With WC, we obtain for CaCuO2 [P4/mmm] a D(E) averaged from about 0.2 eV below to about 0.2 eV above EF of 0.176 states/eV per atom and a mean magnitude of the group velocity on the Fermi surface of 6.687 10⁵ m/s.
With DFT (PBEsol), we obtain for VMo6Cr [#65] a D(E) averaged from about 0.2 eV below to about 0.2 eV above EF of 0.615 states/eV per atom, a shear modulus (VRH average) of 121.5 GPa, an aggregate Young's modulus Y (VRH) of 316.9 GPa, a polycrystalline Poisson's ratio ν (Hill average) of 0.304, a polycrystalline longitudinal sound velocity of 6.676 km s⁻¹ and a polycrystalline shear wave velocity of 3.543 km s⁻¹.
With DFT (r2SCAN), we obtain for LaYSbBi [#160] (+2% uniaxial strain along [11-20]) a D(E) averaged from about 0.2 eV below to about 0.2 eV above EF of 0.104 states/eV per atom, an E_strain of 2.875 meV/atom and an axial stress under uniaxial loading (tensile positive) of 1.393 GPa.
With SG4, we obtain for La4Al2O [#139] a D(E) averaged from about 0.2 eV below to about 0.2 eV above EF of 0.903 states/eV per atom.
Calculations on YTiMoIr2 [I-4m2] with hybrid DFT (HSE06) yield a D(E) averaged from about 0.2 eV below to about 0.2 eV above EF of 0.561 states/eV per atom, a shear modulus (VRH average) of 63.53 GPa, an aggregate Young's modulus Y (VRH) of 170.9 GPa, an elastic stiffness c11 of 275.7 GPa, an elastic stiffness c12 of 135.4 GPa and an elastic stiffness c13 of 140.5 GPa.
With vdW-DF2, we obtain for 211 MAX phase vanadium aluminum carbide (-1.6% biaxial strain in the (11-20) plane) a D(E) averaged from about 0.2 eV below to about 0.2 eV above EF of 0.613 states/eV per atom, an E_strain of 6.994 meV/atom and a ⟨σ∥⟩ (tension positive) of -5.584 GPa.
Calculations on FeAl4 [#87] with HSE12s yield a D(E) averaged from about 0.2 eV below to about 0.2 eV above EF of 0.329 states/eV per atom.
Calculations on TiNb2 [#63] (-1% biaxial strain in the (100) plane) with hybrid DFT (HSE06) yield a D(E) averaged from about 0.2 eV below to about 0.2 eV above EF of 1.010 states/eV per atom, an E_strain of 2.809 meV/atom and a ⟨σ∥⟩ (tension positive) of -2.409 GPa.
With revTPSS, we obtain for HfZrNi2Au [#65] (+2% biaxial strain in the (001) plane) (remark: doubtful) a D(E) averaged from about 0.2 eV below to about 0.2 eV above EF of 0.606 states/eV per atom.
With optB88-vdW, we obtain for PtGe (platinum monogermanide) [#194] (on the lattice of ZrGe) a D(E) averaged from about 0.2 eV below to about 0.2 eV above EF of 0.539 states/eV per atom.
Calculations on Li2RhGa [F-43m] with HSE12s yield a D(E) averaged from about 0.2 eV below to about 0.2 eV above EF of 0.278 states/eV per atom and a mean magnitude of the group velocity on the Fermi surface of 9.394 10⁵ m/s.
With vdW-DF3-opt1, we obtain for PdNiIn2Bi [#156] (+1.5% biaxial strain in the (10-10) plane) a D(E) averaged from about 0.2 eV below to about 0.2 eV above EF of 0.501 states/eV per atom.
Calculations on CePt2Zn3 [P6/mmm] (-3% biaxial strain in the (0001) plane) with DFT (PBEsol) (remark: doubtful) yield a D(E) averaged from about 0.2 eV below to about 0.2 eV above EF of 1.164 states/eV per atom and a maximum atom-resolved spin moment of 0.013 μB.
With r2SCAN+D3(BJ), we obtain for TaMo2S3Se3 [#8] (+1.5% biaxial strain in the (001) plane, other dimensions held) a D(E) averaged from about 0.2 eV below to about 0.2 eV above EF of 0.310 states/eV per atom, an E_strain of 3.280 meV/atom and a ⟨σ∥⟩ (tension positive) of 1.910 GPa.
With OFR2, we obtain for V2Pd3 [#139] (+3% uniaxial strain along [110], other dimensions held) a D(E) averaged from about 0.2 eV below to about 0.2 eV above EF of 1.045 states/eV per atom.
With rev-vdW-DF2+SOC, we obtain for U2Cu2In [#127] (remark: not the ground state) a D(E) averaged from about 0.2 eV below to about 0.2 eV above EF of 2.067 states/eV per atom, a maximum atom-resolved spin moment of 2.297 μB and a maximum absolute site-resolved orbital moment m_orb of 1.375 μB.